Simulation summary

| Crystal | Symmetry | Functional | Largest altermagnetic band splitting [eV] | Mean altermagnetic band splitting [eV] | Stabilization energy of the best altermagnetic state over the best non-altermagnetic state [meV per magnetic atom] |
|---|---|---|---|---|---|
| TbOsO4 | P21/c | r²SCAN | 0.17 | 0.032 | -1.7 |